Calculated properties

Q: What does r²SCAN+rVV10 give for face-centered cubic Au(100) grown on loellingite FeAs2(101), fit 2 (remark: this method failed a lab check: work of separation)?
A: The work per unit area to separate the interface into two free surfaces is 2.22 J/m².

Task: estimate the r²SCAN+rVV10 result for Fd-3m Bi2Ru2O7(111) on P63/mmc Ru(0001).
Answer: work per unit area to separate the interface into two free surfaces 2.67 J/m², minimum interfacial distance 2.02 Å and contact potential difference Φ(Bi2Ru2O7) − Φ(Ru) -1.37 eV

Q: What does r²SCAN+rVV10 give for B1 ErAs(100) grown on tetragonal Ba3TiS5(001) (remark: this method failed a lab check: work of separation)?
A: The work per unit area to separate the interface into two free surfaces is 0.704 J/m².

Task: estimate the r²SCAN+rVV10 result for P-3m1 BaMg2Sb2(0001) on Fd-3m Ge(100), fit 2.
Answer: work per unit area to separate the interface into two free surfaces 0.975 J/m², minimum interfacial distance 2.63 Å and interfacial dipole shift -1.09 eV

Q: What does r²SCAN+rVV10 give for tetragonal AgAlS2(110) grown on cubic Si(110), fit 2?
A: The work per unit area to separate the interface into two free surfaces is 1.57 J/m², the minimum interfacial distance is 2.18 Å and the interfacial dipole shift is -0.262 eV.

Task: estimate the r²SCAN+rVV10 result for orthorhombic Sr2SnS4(010) grown on tetragonal CuGaS2(110), fit 2.
Answer: work per unit area to separate the interface into two free surfaces 0.688 J/m², minimum interfacial distance 2.34 Å and interfacial dipole shift -1.48 eV

Task: estimate the r²SCAN+rVV10 result for P6/mmm VB2(10-11) on R-3m Ba2NF(10-14) (remark: this method failed a lab check: work of separation).
Answer: work per unit area to separate the interface into two free surfaces 1.59 J/m²

Q: What does r²SCAN+rVV10 give for cubic KBr(100) grown on cubic SrTe(100)?
A: The work per unit area to separate the interface into two free surfaces is 0.548 J/m², the minimum interfacial distance is 3.27 Å and the interfacial dipole shift is -0.955 eV.

Task: estimate the r²SCAN+rVV10 result for tetragonal MgF2(101) grown on cubic BaS(100), fit 2.
Answer: work per unit area to separate the interface into two free surfaces 0.651 J/m², minimum interfacial distance 2.58 Å and interfacial dipole shift 0.973 eV

Task: estimate the r²SCAN+rVV10 result for Ag(111) on NbC(110) (rock salt structure).
Answer: reversible work per unit area to separate the interface into two free surfaces 2.47 J/m², work of adhesion (capped at twice the metal surface energy) 2.47 J/m², θc 6.31 ° and interfacial separation 2.30 Å

Q: What does r²SCAN+rVV10 give for hexagonal Hf(10-10) grown on K2NiF4-type Ba2ZrS4(001) (remark: this method failed a lab check: work of separation)?
A: The work per unit area to separate the interface into two free surfaces is 1.81 J/m².

Task: estimate the r²SCAN+rVV10 result for Re(0001) on MoC(10−10) (tungsten carbide structure).
Answer: reversible work per unit area to separate the interface into two free surfaces 5.63 J/m², work of adhesion (capped at twice the metal surface energy) 5.63 J/m², θc 40.9 ° and interfacial separation 1.55 Å

Q: What does r²SCAN+rVV10 give for tetragonal CrO2(110) grown on orthorhombic CuSe2(010)?
A: The work per unit area to separate the interface into two free surfaces is 0.870 J/m², the minimum interfacial distance is 1.74 Å and the contact potential difference Φ(CrO2) − Φ(CuSe2) is 0.968 eV.

Task: estimate the r²SCAN+rVV10 result for I4/mmm MoSi2(001) on Ia-3 La2O3(110) (remark: this method failed a lab check: work of separation).
Answer: work per unit area to separate the interface into two free surfaces 1.57 J/m²

Q: What does r²SCAN+rVV10 give for α-Li2O(111) grown on cubic CoAl2O4(111)?
A: The work per unit area to separate the interface into two free surfaces is 1.22 J/m², the minimum interfacial distance is 1.77 Å and the interfacial dipole shift is -2.77 eV.

Task: estimate the r²SCAN+rVV10 result for Pnnm PtO2(100) on Cmc21 ZrGeTe4(010).
Answer: work per unit area to separate the interface into two free surfaces 0.740 J/m², minimum interfacial distance 2.07 Å and interfacial dipole shift 2.21 eV